Computed values

When Sb<sub>2</sub>FeGaO<sub>6</sub> (R3, #146) is calculated with LDA (remark: not the ground state), the net magnetic moment μ is 0.50 μ_B/atom.

When SrCo<sub>2</sub>As<sub>2</sub> (I4/mmm, #139) is calculated with PW91, the net magnetic moment μ is 0.20 μ_B/atom.

We ran GGA-PBE on Bi<sub>2</sub>ScFeO<sub>6</sub> (R3, #146) (periodic 1/1 multilayer) and found that its net magnetic moment μ is 0.50 μ_B/atom.

When SnPbZrRuO6 (R3m) (1 + 1 superlattice) is calculated with GGA-PBEsol, the net magnetic moment μ is 0.20 μ_B/atom.